Simulation summary

crystal & space group & functional & remark & result \\
\hline
BaSr$_{3}$S$_{4}$ & P4/mmm & PET-OMat-S (machine-learned potential) & - & bulk elastic modulus 46 GPa \\
ZnBiBr & Cmcm & SevenNet-l3i5+D3(BJ) (machine-learned potential) & doubtful: it relaxed to a cell whose proportions differ from the given one's by over 8% & formation energy per atom -0.33 eV per atom \\
NaLaTe$_{2}$ & P-3m1 & HSE12 & - & computed energy band gap 2.27 eV \\
ZrCu$_{2}$In & Fm-3m & GGA-PBEsol & - & bulk elastic modulus 133 GPa \\